Computed values

otherwise Cl-covered Si(001)-2×1, band of the Si-H stretch of SiH bonded to three Si (one mode per cell) at the reacting site after the step H2Se(g) → SeH* + H* (at the two atoms of one dimer (bare Si and bare Si)), 2.4 nm² cell by r2SCAN+rVV10 (remark: not checked against measurements; this method's intensities are noisy on Si and Ge, and weak ones by twofold or more; the product may have lower forms) => absolute IR intensity A per cell (E-field perpendicular to the surface) 3.5 km/mol
amorphous SiO2 with 4.1 OH/nm², band of the skeletal bend at N bonded to two C and Si (mixed with the skeletal bend at Si bonded to two C, N and O; one mode per cell) at the reacting site after the step O-H* + SiMe3(NMe2) → O-SiMe2(NMe2)* + CH4, 1.5 nm² per periodic cell by DFT (PBEsol) (remark: not checked against measurements; one small patch, and a learned potential made the glass; the product may have lower forms; less sure, as it couples to atoms that were held) => absolute IR intensity A per cell (E-field perpendicular to the surface) 14 km/mol